Computed values

DFT-PBE run on WS2 [P31m] finished: total magnetic moment per atom = 0.00 μ_B/atom
r2SCAN+U run on Na2CrO4-type LiCoPO4 finished: volume expansion on Li insertion, relative to the empty host = 7.9 %, average potential vs. Li metal for complete Li removal = 4.32 V, average binding energy of the Li atoms = 4.32 eV/atom, ΔE vs. competing phases (all Li extracted) = 7 meV/atom, energy above hull after full Li removal = 7 meV/atom
DFT-r2SCAN run on CaMgBeN2 [#14] finished: density ρ = 2.86 g/cm^3, energy above the lowest-energy combination of other phases = 81 meV/atom, cohesive energy = 4.48 eV/atom
r2SCANh run on LaLu3O6 [R3] finished: V/N = 14.3 Å³ per atom